First-principles data

protonolysis reaction ScBr₃ + CH₃C(O)OH → Sc(CH₃C(O)O)Br₂ + HBr in the gas phase by ωB97M-V//ωB97X-D3(BJ) (remark: this method missed its lab check on transition metals' reaction enthalpies) -> molar reaction enthalpy Δ_rH at T = 298 K -71.6 kJ/mol, Gibbs free energy of the products relative to the reactants at 100 °C and 1 bar -62.0 kJ/mol, Gibbs free energy of the products relative to the reactants at 200 °C and 1 bar -59.5 kJ/mol, Gibbs free energy of the products relative to the reactants at 300 °C and 1 bar -57.1 kJ/mol, Gibbs free energy of the products relative to the reactants at 400 °C and 1 bar -54.8 kJ/mol
gallium mononitride (GaN), substitutional Si on the Ga site next to substitutional Ca on the Ga site, net spin 1 μB at charge +1 and 0 μB at charge 0 by DD-r²SCAN (remark: from an extrapolated curve; such barriers missed their lab check, and real ones can be far lower) -> classical barrier to hole trapping by the defect in charge state 0, from configuration-coordinate curves 0.00 eV, Marcus barrier height for hole trapping at the defect with charge 0 0.01 eV
indium monophosphide (InP), substitutional Au on the In site, charge +1, spin 3/2, about Td symmetry, nucleus: Au with 4 P at 2.45 to 2.46 Å, part of the defect and with the most spin by PBEsol on HSE06 geometries (remark: transition-metal guests' couplings missed their lab check; the ground state is unsure; a mean over unlike nuclei or directions; not a gapped ground state in this method; the orbital term is left out, and may be large) -> ¹⁹⁷Au isotropic hyperfine coupling constant -23.3 MHz, b(¹⁹⁷Au) (A_∥ = A_iso + 2b) 0.00 MHz
Mo(110)/w-Al₀.₆₇Sc₀.₃₃N(0001)/Mo(110) capacitor in short circuit, 8 cation planes thick, ordered alloy with zigzag chains of the rarer cation, bcc Mo strained to fit the film, single domain, with Ti in place of the metal of the electrode's first plane at its top interface, at the bottom electrode by TASK on r²SCAN+rVV10 geometries (remark: the same calculation in r2SCAN+rVV10 missed its lab check; an interface reacted; includes any change in the interface's bonding) -> change in the interfacial barrier E_C − E_F on ferroelectric switching (P away from minus toward the electrode) -0.44 eV
bond-breaking step HCHO* → HCO* + hydrogen adatom on molybdenum (110) with a preadsorbed CH₂CHCHCH₂ density of 1.8 nm⁻², 1.12 nm² cell by RPBE//rev-vdW-DF2 (remark: not checked against measurements; the layer has a lower arrangement that the search missed) -> ΔE_rxn (species adsorbed separately) -0.43 eV
amorphous In-Ga oxide (In:Ga = 2:1), O atom (bonded to 3 In; 2.59 Å from the defect) at an O vacancy with one H 4.1 Å away (charge -1; as H on metal; the missing O was bonded to 1 In and 2 Ga; the metals nearest to the vacant site are In at 1.6 Å, In at 1.6 Å, In at 2.9 Å, In at 3.2 Å and Ga at 3.5 Å) by r2SCAN (remark: not checked against measurements; a learned potential made the glass; metals trap two of the electrons, and in HSE06 such forms are almost never as stable as charge +1; without the cell's charged background, about 0.2 eV higher per unit of positive charge; with the core hole its sign may differ) -> initial-state O 1s core-level shift (CLS) from the mean O binding energy in the defect-free film -0.84 eV, O 1s binding energy shift in the initial-state approximation, relative to the same atom without the defect -0.26 eV
gaseous SnCl2(NEtMe), name: dichloro(ethylmethylamido)tin by CCSD(T)//ωB97X-D3(BJ) (remark: not checked against measurements; the ion is at best metastable) -> adiabatic IP 7.81 eV
amorphous InGaZnO4 of low density (5.53 g/cm³), O atom (bonded to 1 In, 1 Ga and 2 Zn; 3.92 Å from the defect) at an O vacancy with one H 4.3 Å away (charge +1; as H on metal; the missing O was bonded to 3 Ga and 1 Zn; the metals nearest to the vacant site are Ga at 2.1 Å, Zn at 2.2 Å, Ga at 2.4 Å, Ga at 2.5 Å and Ga at 3.1 Å) by r2SCAN (remark: such values missed their lab check; a learned potential made the glass; the structure isn't a minimum in HSE06) -> ¹⁷O quadrupole coupling C_Q (eQV_zz/h) -1.92 MHz, electric field gradient asymmetry parameter 0.87
pristine β-Si₃N₄(0001), Si atom (in Cl3Si; bonded to 3 Cl, and to Si of the surface) of the adsorbed product of the step SiCl3* → SiCl2* + Cl* (earlier: Si2Cl6 dissociates at its bond to SiCl3; SiCl3 = trichlorosilyl), coverage 0.67 per nm² by PBEsol ΔSCF on r²SCAN+rVV10 geometries (remark: its lab check passed, but had no case like this; the surface is metastable, as it has a lower form; the product may have lower forms) -> Si 2p3/2 binding energy (referenced to the vacuum level of the adsorbate-free surface, calibrated to one measured line) 107.49 eV, E_B(Si 2p3/2) − E_B(substrate Si 2p3/2) 0.76 eV
InAl₃P₄ (indium aluminum phosphide) (P4̄3m, No. 215), substitutional W on the In site, an ordered alloy by DD-RSH-CAM -> lowest stable defect charge state -1 e
bare Co(0001), ordered monolayer of the phosphonic acid C18H39O3P (R-PO(OH)2 → RPO3* + H2, R = octadecyl), 3.81 molecules per nm², 1 per cell by optB88-vdW on rev-vdW-DF2 geometries (remark: this kind of calculation missed its lab check; such changes were mostly too negative; noisy by about 0.05 eV) -> work function change upon coating -0.77 eV
bare Pd(111), ordered monolayer of the carboxylic acid C5H10O2 (R-COOH → RCOO* + ½ H2, R = butyl), 3.81 molecules per nm², 1 per cell by rev-vdW-DF2 (remark: not checked against measurements; r2SCAN+rVV10's magnetism here may be an artefact) -> ΔE_rxn per molecule (vs uncoated surface + gas, negative if favourable) -0.62 eV, energy change per unit area on reaction of the gas with the uncoated surface (negative if energy is released) -2.4 eV/nm², bare-surface work function Φ_0 5.60 eV
SnO₂ in non-crystalline form, one N2 molecule, at one cell's bottleneck, in a ring of 6 Sn and 6 O atoms, centred 1.32 Å from the nearest atom of the undisturbed glass, closest contact N to O 2.26 Å by r²SCAN+rVV10 (remark: a learned potential made the glass; bonds of the glass change; for the intact gas, which may also react with the glass; a lower path may be missing) -> length of the activated jump 2.4 Å, Δr_max of the glass atoms (initial to final state of the jump) 1.5 Å, activation energy for that single hop out of the shallower well (coarser computational settings) 0.84 eV, single-hop migration barrier from the deeper site (coarser settings) 1.17 eV
single indium atom on the (111) face of rhodium by PBEsol (remark: the same calculation in r2SCAN+rVV10 missed its lab check on metal adatoms) -> adatom adsorption energy, E_ads = E(slab+atom) − E(slab) − E(atom) -3.703 eV
first transition state in the aqueous cleavage of the Si-H bond of SiH2(SiH3)-H (a cluster model of silicon) by water (helped by NH3), 3 further explicit waters, etchant at 1 mol/L, associative path; at this point: Si-O forms and H transfer by B3LYP-D4/C-PCM -> silicon–hydrogen separation along the bond to the leaving group 1.486 Å, unsigned wavenumber of the imaginary mode 132 cm⁻¹, silicon–oxygen separation along the forming bond 2.279 Å, angle of the bond being formed to the leaving-group bond 81 degrees
tungsten(IV) sulfide (WS₂), knocked-on tungsten atom, 2H polytype, bonded to 6 S, 150-atom cell at 0 K, at r2SCAN+rVV10's lattice, kicked about 3° off [-1010], 38° from pointing at a bonded neighbour, on a line that passes 1.5 Å from the S atom 1.9 Å ahead, one trajectory after a recoil of 32.6 eV by r²SCAN molecular dynamics (remark: may be off, as a trajectory didn't conserve energy well) -> excess potential energy over the defect-free crystal at t = 1060.04 fs 17.62 eV